DFT-PBE gives monoclinic ordered Sn0.25Si0.75O2 [C2/m, no. 12] (+1% isotropic strain within the (100) plane) a mean electron mass of 0.34 electron masses.